DFT results

| Formula | Space group | Case | Theory | Result |
|---|---|---|---|---|
| Bi$_{5}$O$_{10}$N | P2$_{1}$/c | $\mathrm{Sn_{Bi}}$ center, 4e site (0.3, 0.56, 0.41), in equilibrium with the decomposition products of the host | r2SCAN with HSE06 band edges | formation energy at the VBM for charge state +1 0.76 eV |
| 3C-SiC | F-43m | W on Si's site, in the growth that favours it most | r2SCAN with HSE06 band edges | formation energy at the VBM for charge state +2 1.14 eV |